{"compound": "AlN(10-10), with one F on each top Al and one H on each top N", "system": "recoil ejection of NH from the surface, kick along the outward normal to the group NH as a whole, which has 3 N-Al bonds to the surface and whose N lies 1.60 Å below the highest atom, 0.93 nm² cell at 0 K", "method": "r2SCAN", "mean length of its N-Al bonds to the surface (before the kick) [Å]": 1.88, "N-H bond length within the group (before the kick) [Å]": 1.03, "total Bader charge of the group (before the kick) [e]": -1.58, "Bader charge of the kicked N (before the kick) [e]": -2.07, "mean Bader charge of the Al bonded to it (before the kick) [e]": 2.41}